| Formula | Space group | System | Functional | Calculated energy band gap [eV] | expt. |
|---|---|---|---|---|---|
| CHfNV | Pmn2<sub>1</sub>, no. 31 | - | r²SCAN | 0.00 | - |
| PtRu<sub>2</sub>Y<sub>3</sub> | P4/mmm, no. 123 | - | PBEsol | 0.00 | - |
| CdO | R3m, no. 160 | - | sX-LDA | 0.97 | CdO (Fm-3m): optical gap = 2.5 eV |
| CoSi<sub>2</sub> | I4/mcm, no. 140 | pressurized to 6 GPa | HSE06 | 0.00 | - |